Computed values

Li2ZnSiTe4 [#121] by an optimally tuned hybrid with spin-orbit coupling -> calculated band gap 2.02 eV
orthorhombic Ag3Sn by r²SCAN -> density ρ 9.76 g/cm³, energy above the convex hull of competing phases 19 meV atom⁻¹, cohesive energy (E_coh) 2.95 eV/atom, total DOS at the Fermi energy 0.26 per eV per atom [lab value: density 9.93 g/cm³ (Cu3Ti type (oP8))]
Nb5Se2 [#139] by rev-vdW-DF2 -> density ρ 7.87 g/cm³, energy above the convex hull of competing phases 16 meV atom⁻¹, total DOS at the Fermi energy 0.78 per eV per atom
chalcopyrite cadmium tin diphosphide [#122] by r²SCANh, of the electrons alone, at long wavelengths -> linear birefringence 0.038, index of refraction (n) 3.125 [lab value: refractive index 3.1 (chalcopyrite, at 1600 nm)]
calcium monoaluminate (CaAl2O4) [#11] by r²SCANh -> ΔH_f -3.35 eV/atom [lab value: CaAl2O4 (P21/c): formation enthalpy -2326.3 kJ/mol (298.15 K)]
La3BiO7 [#63] by r²SCANh -> ΔH_f -2.94 eV/atom
In2SnS [#122] by HSE06+D3 -> calculated band gap 0.42 eV
α-Zn3(PO4)2 [C2/c], temperature: 300 by HSE06 -> HSE06 lattice thermal conductivity κ_lat in the c direction at 300 K from the phonon Boltzmann equation 2.81 W/mK
La3P2Te [#164] by r²SCAN, from the optical spectrum -> intraband plasma energy ħω_p 2.94 eV
Ti5Al2C3 [R-3m] by r²SCAN -> density ρ 4.16 g/cm³, energy above the convex hull of competing phases 0 meV atom⁻¹, cohesive energy (E_coh) 6.18 eV/atom, total DOS at the Fermi energy 0.31 per eV per atom
LiYF4 [I41/a] by r²SCAN -> phonon thermal conductivity κ_ph in the direction where it is highest, from the Boltzmann equation with r2SCAN at 300 K 6.79 W/mK
Ba2GeP2 [#14] by r²SCAN+rVV10 -> ΔH_f -1.07 eV/atom
LiHfSe2 [#164] by r²SCAN+rVV10, harmonic -> minimum optical phonon frequency at q = 0 (r2SCAN, imaginary given as negative) 153 cm^-1, largest vibrational wavenumber at the Brillouin-zone centre (r2SCAN, LO shift omitted) 325 cm^-1, softest cell-doubling zone-boundary phonon in r2SCAN (imaginary frequencies given as negative) 39 cm^-1, r2SCAN imaginary soft-mode frequency (most negative value, 0 if none) -37 cm^-1, r²SCAN maximum phonon frequency ω_max 325 cm^-1
ZnBeO2 [I-42d], temperature: 300, bands: hse06, carriers: electrons, doping: 18 by r²SCAN's bands fitted to HSE06's (without spin-orbit coupling) -> electronic gap of the bands employed (HSE06 hybrid functional) 4.60 eV
bismuth tetrathiophosphate (BiPS4) [#73] by r²SCAN+rVV10 -> magnetic moment per atom 0.00 μB per atom
Ga4Al2O9 [P-3c1], (0001) surface by r²SCAN -> ionisation energy 6.82 eV
Hg2SnSiP4 [#82], (123) slab by r²SCAN -> surface energy σ 0.68 J m-2
NiSn(BO3)2 [#148] by r²SCAN, quasi-harmonic to first order -> r²SCAN orientation-averaged coefficient of linear thermal expansion at 300 K 6.1 ppm/K, r²SCAN mean coefficient of linear thermal expansion (CLTE) between 300 and 1000 K 7.6 ppm/K, mode-averaged Grüneisen parameter at 300 K calculated with the r²SCAN functional 1.12, r2SCAN thermal pressure coefficient at 300 K 3.02 MPa/K
Ga5As3Se3 [Pmm2] by evGW0 from r²SCAN -> minimum direct band gap (evGW0) 1.84 eV [lab value: Ga2.5As1.5Se1.5 (alloy, sphalerite, F-43m): band gap 1.6 eV (conductivity and Hall vs temperature)]
Cu2BeGeS4 [#82], temperature: 300 by Boltzmann equation in r²SCAN -> directionally averaged lattice thermal conductivity κ_L at 300 K from the r2SCAN phonon BTE 8.25 W/mK, lattice thermal conductivity along the least conductive direction at 300 K (BTE, r2SCAN) 8.24 W/mK, κ_L anisotropy (max/min) at 300 K from the r²SCAN phonon BTE 1.01, average frequency-normalised phonon linewidth at 300 K (Boltzmann transport, r2SCAN) 1.75 %, wave-like tunneling fraction of the lattice thermal conductivity at 300 K from the Boltzmann transport equation with r2SCAN 1.34 %
MgAg2Au3 [#65] by r²SCAN -> ΔH_f -0.26 eV/atom
Ga(NH3)2F3 [#12] by HSE06 -> calculated band gap 7.41 eV
ZnInAlS4 [#82] by r²SCAN -> average volume per atom 22.7 A^3/atom
AsS2 [#4] by an optimally tuned hybrid with spin-orbit coupling -> calculated band gap 2.28 eV